| Crystal | Case | Theory | Result |
|---|---|---|---|
| the reactant complex of the gas-phase ligand exchange MoCl5 + In(CH3)3 → Mo(CH3)Cl4 + In(CH3)2Cl | doublet | ωB97X-D3(BJ) | In-Cl distance (bond that the reaction forms) 2.85 Å; In-Cl Mayer bond order (bond that the reaction forms) 0.17 |
| ligand redistribution In(CH$_3$)$_3$(g) + SiCl(CH$_3$)$_3$(g) → In(CH$_3$)$_2$Cl(g) + Si(CH$_3$)$_4$(g) | - | ωB97X-D3(BJ) | In-Cl distance (new bond in the first product) 2.36 Å; In-Cl Mayer bond order (new bond in the first product) 0.92; Hirshfeld charge on the In in the first product 0.62 e; Si-C distance (new bond in the second product) 1.88 Å; Si-C Mayer bond order (new bond in the second product) 1.12; Hirshfeld charge on the Si in the second product 0.39 e |
| product adduct in the gas-phase ligand-exchange reaction of NiCl$_2$ with In(CH$_3$)$_3$ to give Ni(CH$_3$)Cl and In(CH$_3$)$_2$Cl | triplet | ωB97X-D3(BJ) | In-Cl distance (bond that the reaction forms) 2.56 Å; In-Cl Mayer bond order (bond that the reaction forms) 0.42 |
| InCl$_2$F + HCl → InCl$_3$ + HF (gas-phase protonolysis) | - | ωB97X-D3(BJ) | In-Cl distance (new bond in the first product) 2.28 Å; In-Cl Mayer bond order (new bond in the first product) 1.06; Hirshfeld charge on the In in the first product 0.67 e; H-F distance (new bond in the second product) 0.93 Å; H-F Mayer bond order (new bond in the second product) 0.97 |